First-principles data

When Na3CdIn3Cl8 (R-3m, no. 166) is calculated with r2SCAN+rVV10, the enthalpy of formation is -1.50 eV/atom.